- tetragonal InLi2SbSe4(100) [I-4m2], 8.4 Å film: r2SCAN EA 4.56 eV
- orthorhombic SrO3(010) [Aea2], 12.9 Å film: PBEsol EA 2.18 eV
- hexagonal AlIn2As3(10-10) [P63mc], 3.6 Å film: HISS EA 3.21 eV
- monoclinic VRb2Se5(001) [C2], 14.8 Å film: HSE06 (remark: not the ground state) EA 4.14 eV
- B2S2O9, neutral B vacancy in a sheet, 52-atom cell: PBEsol (remark: doubtful) EA 8.98 eV
- rhombohedral PdPt3Se8 [R-3m], two-dimensional crystal, 1 layer: rev-vdW-DF2 EA 4.72 eV
- orthorhombic BiCaO2I(110) [Cmcm], 5.2 Å film: HSE12 EA 1.52 eV
- hexagonal NaSe(11-20) [P63/mmc], 11.6 Å film: LDA EA 3.85 eV
- orthorhombic Ir2TaYSb2(010) [Pmn21], 9.0 Å film: HSE06 EA 3.16 eV
- tetragonal Cu2BeI4(101) [I-42m], 5.3 Å film: PBEsol EA 2.43 eV
- monoclinic Cu2ThBa2S5(010) [C2/m], 8.1 Å film: r2SCAN EA 2.66 eV
- orthorhombic Bi2Ca3NaH(100) [Immm], 4.6 Å film: HISS+SOC EA 1.93 eV
- monoclinic AuBaSbSe3(010) [P21/m], 4.1 Å film: rev-vdW-DF2 EA 4.60 eV
- orthorhombic perovskite VScO3(001), 7.5 Å film: r2SCAN EA 3.76 eV
- tetragonal Be2RaP2(100) [I4/mmm], 9.4 Å film: BEEF-vdW EA 3.84 eV
- monoclinic AlBN2(010) [Pc], 11.3 Å film: TM EA 2.09 eV
- Ca2CrN3 [P-1], (100) surface, 14.1 Å film: revTPSS EA 1.62 eV
- Fr2AgAuCl6 [I4/mmm], (100) surface, 10.9 Å film: HISS EA 4.73 eV
- trigonal Ga3BN3P(11-20) [P3m1], 4.8 Å film: HSE06 EA 3.84 eV
- KHBr2 [P63/mmc], (11-20) surface, 12.8 Å film: vdW-DF-cx EA 1.34 eV
- SnHf2S5Se, two-dimensional crystal: HSE06 EA 5.27 eV
- tetragonal ordered SrZr0.5Ti0.5O3(100) [I4/m], 11.2 Å film: HSE06 EA 2.59 eV
- hexagonal HfK2H6(10-10) [P-62m], 5.4 Å film: r2SCAN EA 0.35 eV
- cubic TiCaF6(001) [Fm-3m], 12.3 Å film: HISS EA 3.92 eV
- monoclinic TaLaCa2O6(010) [C2/m], 5.9 Å film: HISS EA 2.02 eV
- trigonal ScKSe2(10-10) [P-3m1], 13.6 Å film: N12-SX EA 2.67 eV
- Cd3Zn2S3Se2 [Imm2], (100) surface, 6.0 Å film: HSE06 EA 3.68 eV
- trigonal Sc2S3 [P-3m1], two-dimensional crystal, 2 layers: r2SCAN+D3(BJ) EA 5.12 eV
- monoclinic RbBS3(001) [P21/c], 11.2 Å film: PBEsol EA 2.73 eV
- YGeS [P4/nmm], (101) surface, 6.9 Å film: r2SCAN EA 4.14 eV
- monoclinic HgCsFCl2(010) [P21/m], 6.7 Å film: optB88-vdW (remark: doubtful: the cells may differ in a second way, such as a distortion that only some of them made, so their differences needn't come from the stated change) EA 3.46 eV
- monoclinic SrH2PbO2Br2(010) [Cm], 4.0 Å film: PBEsol EA 2.55 eV